DFT results

formula; symmetry; case; functional; remark; mean radial displacement of the defect's first coordination shell (positive outward) [Å]; maximum host-atom displacement [Å]
Sc6In2N; Fm-3m; neutral N vacancy, 36-atom cell; r2SCAN; -; 0.040; 0.040
Ag₂Au₉Mn; P4/mmm, tetragonal; point defect Au_Ag[0], 24-atom host supercell; r2SCAN; not the ground state; 0.004; 0.010
Ba2IrCu; R3m; neutral Cu vacancy, 28-atom cell; r2SCAN; -; 0.221; 0.222
La8As3PS4; R-3m; neutral As-on-S antisite (site 2 of 2), 32-atom cell; r2SCAN; -; 0.017; 0.037
Ti₃Zr₃Ge₂P; P-62m, hexagonal; point defect Vac_Ge[0], 27-atom host supercell; r2SCAN; -; 0.007; 0.032
GaAl5N4P2; P3m1; neutral N vacancy (site 2 of 4), 36-atom cell; r2SCAN; -; 0.050; 0.176
Al₆Cu₃Ni₂Co; Cmmm, orthorhombic; point defect Ni_Cu[0] (next to 8 Al, 3 Cu and 3 Ni), 24-atom host supercell; r2SCAN; -; -0.018; 0.041
HfVPd3Te10; P1; neutral Te vacancy (site 9 of 10), 30-atom cell; PBEsol; -; 0.124; 0.253